Calculated properties

Q: What does r2SCAN with the RPA's correction give for a neutral vacant C site in rock-salt niobium carbide?
A: The vacancy formation energy for the most electronegative species with RPA correction is 0.40 eV.